Calculated properties

compound & symmetry & theory & remark & result & expt. \\
\hline
hexagonal V14N15 & P-6m2 & r2SCAN meta-GGA & - & maximum magnetic moment on an individual atom 0.65 Bohr magnetons; saturation magnetization 0.00 T; absolute value of the spin polarization at EF 0.00 %; energy change from FM to the most stable non-FM ordering -14 meV per magnetic atom & - \\
monoclinic Cu2NiMn3O8 & Cm & r²SCAN+U & the magnetic order is undecided & maximum magnetic moment on an individual atom 3.94 Bohr magnetons; saturation magnetization 0.72 T; energy change from FM to the most stable non-FM ordering -23 meV per magnetic atom & CuNi0.5Mn1.5O4 (alloy, spinel): saturation moment per atom 0.45 μB (4.2 K) \\
TiNi2Cu & P63/mmc & r2SCAN meta-GGA & - & maximum magnetic moment on an individual atom 0.21 Bohr magnetons; saturation magnetization 0.09 T; absolute value of the spin polarization at EF 9 %; energy change from FM to the most stable non-FM ordering 5 meV per magnetic atom & - \\
NiPt4Ga2 & Ibam & r2SCAN meta-GGA & the magnetic order is undecided & maximum magnetic moment on an individual atom 0.54 Bohr magnetons; saturation magnetization 0.06 T; absolute value of the spin polarization at EF 15 %; energy change from FM to the most stable non-FM ordering 0.6 meV per magnetic atom & - \\